Simulation summary

formula, space group, system, method, work function [eV]
Sc8TiN6, R-3, (2-1-13) surface, r2SCAN, 3.05
La₂Cu₂Al intermetallic, Immm, (013) surface plane, r2SCAN, 3.18
Au2HfIn, Fm-3m, (111) surface, r2SCAN, 4.66
Sc₄BSe₃, R-3m, (01-18) surface plane, r2SCAN, 3.46